At the DFT (r2SCAN) level, Σ5 (310)[001] symmetric tilt grain boundary of Cu3Au-type Al3Sc with substitutional Mg on Sc sites (0.95 solute atoms per nm²) (remark: not checked against measurements) shows a segregation energy from the same sort of site in bulk Al3Sc (negative if bound) (most stable site) of -0.99 eV.